DFT results

compound; symmetry; case; theory; calculated band gap [eV]
monoclinic TaHfTeSSe₂; Pm; +1.2% biaxial strain in the (001) plane; HSE12; 0.00
monoclinic Pb₂H₄O₂SSe; Pc; -; HSE06; 1.74
cubic Cu₆SnMoS₈ (copper tin molybdenum sulfide); F4̄3m; +3.6% shear strain between [110] and [001]; B3PW91; 2.09
orthorhombic Pd₄Zr₂HfGe₂Si₂; Immm; -; HSEsol; 0.00